First-principles data

Br loss from Ta(NH)Br4* to give Ta(NH)Br3* and Br* on the N-terminated (10-11) facet of epsilon-TaN by harmonic transition-state theory on RPBE//rev-vdW-DF2 -> log10(k_f/s⁻¹) at 200 °C 12.1, log10(k_f/s⁻¹) at 300 °C 12.2, log10(k_f/s⁻¹) at 400 °C 12.2, log10 of the site-normalized backward rate constant in s⁻¹ at unit coverages, 300 °C 3.2
surface reaction SiClF3_ads → SiClF2_ads + F_ads on NiSi(111), Ni/Si termination by harmonic transition-state theory on rev-vdW-DF2 (remark: this method missed its lab check on barriers; the saddle is mainly another motion than the bond's breaking) -> log10(k_f/s⁻¹) at 200 °C 5.0, log10(k_f/s⁻¹) at 300 °C 6.2, log10(k_f/s⁻¹) at 400 °C 7.0, log10 of the site-normalized backward rate constant in s⁻¹ at unit coverages, 300 °C -3.3, log₁₀ of the surface reaction probability per collision from the gas phase at 300 °C -7.4
the reaction Co(CH2CHCH2)* → Co* + CH2CHCH2* on Co(0001) by harmonic transition-state theory on RPBE//rev-vdW-DF2 (remark: no saddle, as the path falls straight to the products) -> log10(k_f/s⁻¹) at 200 °C 6.6, log10(k_f/s⁻¹) at 300 °C 7.6, log10(k_f/s⁻¹) at 400 °C 8.2, log10 of the site-normalized backward rate constant in s⁻¹ at unit coverages, 300 °C 7.3
reaction Ru(Me-amd)* → Ru* + Me-amd* on Ru(10-15), Me-amd: N,N'-dimethylacetamidinate by harmonic transition-state theory on rev-vdW-DF2 (remark: this method missed its lab check on barriers; no saddle was found on the path) -> log10(k_f/s⁻¹) at 200 °C 11.0, log10(k_f/s⁻¹) at 300 °C 11.6, log10(k_f/s⁻¹) at 400 °C 12.0, log10 of the site-normalized backward rate constant in s⁻¹ at unit coverages, 300 °C 9.9